Simulation summary

cesium lead fluoride (Cs2PbF6) (P-3m1, #164) by G0W0 with spin-orbit coupling -> computed band gap 7.46 eV
barium tin sulfide (BaSnS2) (C2/c, #15) by DFT-HSE06 -> computed band gap 1.78 eV; vs expt.: BaSnS2 (monoclinic, P21/c): band gap = 2.4 eV
Ca3Ag intermetallic (Pnma, #62) by DFT-PBE -> computed band gap 0.00 eV
zinc-blende aluminum antimonide by r2SCAN+rVV10 -> computed band gap 1.44 eV; vs expt.: band gap = 1.58 eV (sphalerite, 300 K, indirect)
Ti4MoAl4 intermetallic (P4/mmm, #123) by DFT-r2SCAN -> computed band gap 0.00 eV
Na2S (Pnma) by DFT-HSE06 -> computed band gap 3.28 eV
RbLuOF2 (Pmma, #51), spin-unpolarized by r2SCAN+rVV10 -> computed band gap 4.34 eV
LuAP (P63cm, #185) by DFT-HSE06 -> computed band gap 5.59 eV